{"compound": "oxygen vacancy near the a-SiO2/a-InGaZnO4 interface", "system": "2.2 Å into the amorphous InGaZnO4 from interface 1, total charge +2, reaction: H in the O vacancy + H on a nearby anion → the vacancy + H2", "method": "HISS", "remark": "one path at one site in one model; not checked against measurements", "ETS − EIS [eV]": 0.99, "reverse barrier [eV]": 0.39, "total-energy change from initial to final state [eV]": 0.60}
{"compound": "SiH2Cl2 adsorbed on bare α-MoO3(010)", "system": "coverage 0.77 per nm², intact", "method": "rev-vdW-DF2//r2SCAN+rVV10", "remark": "not checked against measurements; at best metastable, as a reacted form is lower in r2SCAN+rVV10", "binding energy to the surface (negative if bound) [eV]": -0.24}
{"compound": "MoO2Cl2 adsorbed on Si0.5Ge0.5(100), with OH on each dimer's Si and H on its Ge, on alternate sides of the row", "system": "coverage 0.82 per nm², reacted: split into MoOCl2 (on Ge and H) and O (on Ge and Si), 1 Mo-O bond opened", "method": "ωB97M-V//r2SCAN+rVV10", "remark": "not checked against measurements; one random arrangement of the alloy; other products may be lower", "E_ads for reactive adsorption from the gas phase (negative if exothermic) [eV]": -1.73}
{"compound": "a-In–Ga–Zn–O with cation ratio In:Ga:Zn = 1:2:1", "system": "Zn atom (bonded to 4 O; 2.60 Å from the defect) at interstitial H (charge -1; as H on metal; nearest metals Zn at 1.7 Å, Ga at 1.9 Å, Zn at 2.6 Å, Ga at 2.9 Å and In at 3.0 Å)", "method": "r2SCAN", "remark": "such values missed their lab check; a learned potential made the glass; usually not the lowest form at this charge; includes a lasting rearrangement of the glass", "C_Q (e²qQ/h) of ⁶⁷Zn [MHz]": 22.2, "electric field gradient asymmetry parameter": 0.81}
{"compound": "S_i within the layer of freestanding monolayer WS2 (2H phase) under a biaxial tensile strain of 2%", "method": "HSE06", "remark": "the carrier is lower when delocalised; the same atoms are lower as another defect; one charge is never the lowest in HSE06 (negative U); such values missed their lab check", "transition level ε(0/-1) measured from the VBM [eV]": 2.38, "transition level ε(0/-1) measured down from the CBM [eV]": -0.51, "Fermi-level position of the 0/-1 charge-state transition, with the vacuum level as zero [eV]": -3.64}
{"compound": "Al substituting for one Ru atom at a depth of 2.1 Å in Ru(0001)", "method": "rev-vdW-DF2", "remark": "this method missed its lab check on pure metals", "ΔE_sub (Al from Al(s), Ru to Ru(s)) [eV]": -0.79, "segregation energy E_seg with respect to the same type of site at a depth of 4.2 Å (negative if this site is favoured) [eV]": -0.22}
{"compound": "hydrogenated a-SiCN containing 39 atom % H (Si36N22C28H54 supercell)", "system": "one CO molecule, at one cell's bottleneck, in a ring of 12 Si, 5 C and 7 N atoms, centred 1.38 Å from the nearest atom of the undisturbed glass, closest contact C to H 2.02 Å", "method": "r2SCAN+rVV10", "remark": "the glass is a bond-switching model; for the intact gas, which may also react with the glass", "hop length [angstrom]": 7.6, "maximum displacement of any glass atom between the initial and final states of the hop [angstrom]": 0.4, "diffusion barrier of that individual hop from its less stable site, with coarser settings [eV]": 1.48, "single-hop migration barrier from the deeper site (coarser settings) [eV]": 1.69}
{"compound": "gas-phase reaction ZrBr4 + NH3 → ZrBr3(NH2) + HBr", "method": "transition-state theory on ωB97M-V//PBE0-D3(BJ)", "remark": "not checked against measurements; the barrier from the reactants' complex may be much higher", "common logarithm of the pseudo-unimolecular rate constant in s⁻¹ at 200 °C with the co-reactant at 100 Pa": -5.2, "common logarithm of the pseudo-unimolecular rate constant in s⁻¹ at 300 °C with the co-reactant at 100 Pa": -3.7, "common logarithm of the pseudo-unimolecular rate constant in s⁻¹ at 400 °C with the co-reactant at 100 Pa": -2.6}
{"compound": "intermediate in the aqueous cleavage of the Ge-S bond of Ge(OH)3-SGeH3 (a cluster model of sulfur-passivated germanium) by water", "system": "3 further explicit waters, in pure water, associative path; at this point: adduct", "method": "ωB97M-V/SMD//B3LYP-D4", "WBI of the Ge–S bond to the leaving group": 0.87, "intrinsic atomic orbital (IAO) charge on the Ge center [e]": 1.49, "IAO charge on the leaving S [e]": -0.51}
{"compound": "Ni-doped Σ5 (310)[001] symmetric tilt grain boundary in fcc Cu", "system": "1.24 solute atoms per nm²", "method": "r2SCAN", "remark": "this method missed its lab check; the solute's site lies off the boundary plane", "most negative segregation energy among the sites, from the most stable site in bulk Cu (negative = attractive) [eV]": 0.00}
{"compound": "nitrogen substituting for oxygen in amorphous indium gallium zinc oxide (In:Ga:Zn = 2:1:3)", "system": "Fermi level at the conduction band minimum, against ½N2 and ½O2", "method": "HSE06", "remark": "a learned potential made the glass; not checked against measurements, and a related check on crystals missed", "site-to-site variation (standard deviation) of ΔHf for the defect with charge +1 [eV]": 0.48, "site-to-site variation (standard deviation) of ΔHf for the defect with charge -1 [eV]": 0.32}
{"compound": "B-O bond cleavage in B(OH)2-OSi(OH)3 (a borosilicate glass cluster model) by HF with H3O⁺ in aqueous solution", "system": "3 further explicit waters, etchant at 1 mol/L, its parts already together, an alternative to the lowest path found, associative path", "method": "ωB97M-V/C-PCM//B3LYP-D4", "remark": "this method missed its lab check", "maximum Gibbs energy rise from the reactants or any minimum to a later transition state at 25 °C [kJ/mol]": 44.9}
{"compound": "a-InGaZnO4 at a low density of 5.53 g/cm³", "system": "O atom (bonded to 1 In, 1 Ga and 2 Zn; 3.29 Å from the defect) at interstitial H (charge +1; as a hydroxyl; nearest metals Zn at 2.3 Å, Ga at 2.4 Å, Zn at 2.8 Å, Zn at 2.9 Å and Zn at 3.1 Å)", "method": "LAK on r2SCAN geometries", "remark": "such values missed their lab check; a learned potential made the glass; the sign means little, as η is near 1", "¹⁷O quadrupolar coupling constant C_Q [MHz]": 2.43}
{"compound": "gaseous CBrI", "system": "name: bromoiodomethylene", "method": "PBE0-D3(BJ)//ωB97X-D3(BJ)", "ionization energy without geometry relaxation [eV]": 8.97, "adiabatic ionisation energy [eV]": 8.29}
{"compound": "clean InP(110) surface", "system": "C atom (bonded to 2 O and C) of intact adsorbed acetic acid, coverage 0.68 per nm²", "method": "r2SCAN ΔSCF on r2SCAN+rVV10 geometries", "remark": "not checked against measurements; less sure, as electrons probably drifted into a level that the hole pulls down", "C 1s core-electron binding energy shift (ΔCEBE) relative to C bound to 2 O and C in an isolated AcOH molecule [eV]": -1.59, "relaxation contribution to the C 1s chemical shift, referenced to carbon bonded to 2 O and one C in the free AcOH molecule [eV]": -3.03}
{"compound": "TiAl3", "space_group": "I4/mmm", "system": "dissolved Zn, rich limits set by the pure elements or spontaneous vacancies, ignoring other compounds", "method": "PBEsol on r2SCAN geometries", "remark": "the same calculation in r2SCAN missed its lab check; this route is in doubt", "activation energy for Al-vacancy-mediated diffusion at equilibrium under Ti-rich conditions, referenced to the most stable site [eV]": 2.84, "equilibrium activation energy for diffusion by the Al vacancy mechanism, relative to its most stable site (Al-rich limit) [eV]": 3.38}